First-principles data

Task: estimate the rev-vdW-DF2 result for atomic Cl adsorbed on bare Ag(111) (coverage 0.87 per nm²).
Answer: shortest bond from adsorbate Cl to surface Ag 2.64 Å